An ordered alloy with C on 1 of 8 Ga sites in GaAs [F-43m] (neutral Ga7CAs8 cell of symmetry F-43m, in tension along [111], other stresses relaxed) was studied in r²SCAN (remark: the structure may change to another form before the highest stress; run without spin, though a magnetic state lies lower at the highest stress), where its length of the most stretched C–As bond at 22.5% tensile strain equals 4.138 Å.